DFT results

YZrAg4 (Cmmm, #65)
functional: r²SCAN-L
DOS near EF (about ±0.2 eV): 0.526 states/eV per atom

Ba2CuAuO4 (P4/mmm, #123), ε_biax = -1% in the (100) plane
functional: DFT-PBEsol
calculated bandgap: 0.00 eV

Ba2LuO3F (P4/nmm, #129)
functional: DFT-PBEsol
elastic stiffness coefficient c13: 60.48 GPa
elastic stiffness coefficient c33: 147.8 GPa
elastic stiffness coefficient c44: 30.95 GPa
Poisson's ratio (Hill): 0.307
polycrystalline longitudinal sound velocity: 4.495 km/s
vt (polycrystal): 2.370 km/s

Rb2NaAgTiTe4 (C222)
functional: MACE-MPA-0+D3(BJ) (machine-learned potential)
V/N: 35.5 Å³ per atom